First-principles data

- ordered Cs2.5Li0.5Sb (P63/mmc): r2SCAN+rVV10 Cs 5p orbital occupancy per atom 6.0, DOS-weighted average of E − E_VBM over occupied Cs 5p states -9.89 eV, Sb 5s orbital occupancy per atom 1.8, DOS-weighted average of E − E_VBM over occupied Sb 5s states -7.31 eV, Sb 5p orbital occupancy per atom 4.8, DOS-weighted average of E − E_VBM over occupied Sb 5p states -0.51 eV